DFT results

ZnSnP2 (100) on CdSnP2 (100), fit 2 by r2SCAN+rVV10 with dielectric-dependent hybrid r2SCAN band edges (remark: not checked against measurements) -> valence offset (film less substrate) 0.08 eV, conduction offset (film less substrate) 0.57 eV
Fm-3m TaN(100) on R-3m B(01-12) by r2SCAN+rVV10 -> shortest distance across 2.18 Å, interface dipole -1.91 eV
Cu3AsS4 (010) on hexagonal Si3N4 (10-10) by r2SCAN+rVV10 with HSE06 band edges -> valence offset (film less substrate) 1.41 eV, conduction offset (film less substrate) -3.41 eV
largely disordered Hf3Ba/a-Al2O3 stack by r2SCAN with HSE06 band edges (remark: a learned potential made the glass; doubtful) -> hole barrier 5.241 eV
GaN (000-1)–ScGa3 interface by r²SCAN -> interface energy 0.42 J/m²
P4/mcc NbTe4(110) on C2/m Nb2Se(100) by r2SCAN+rVV10 -> work of separation 1.30 J/m², shortest distance across 2.77 Å, contact potential -0.05 eV
ZnTe (100) on GaSb (100), fit 2 by HSE -> valence offset (film less substrate) -0.51 eV; vs lab value: the interface of GaSb with ZnTe: valence band offset 0.34 eV (in size, crystalline ZnTe on GaSb(110), photoemission)
GdB2 on AlN(000-1) by r2SCAN with HSE06 band edges (remark: this method failed its lab check; 4f levels left out) -> electron barrier 2.32 eV, hole barrier 3.28 eV